Computed values

Pb2Bi2S5 [P-3m1, trigonal] by r2SCAN+rVV10 => a 4.190 Å, cell parameter along the c axis 30.24 Å, crystallographic density D_x 7.172 g/cm³, average nearest-neighbor distance 2.811 Å [expt.: Pb2Bi2S5 (cosalite, Pnma): density 6.76 g/cm³]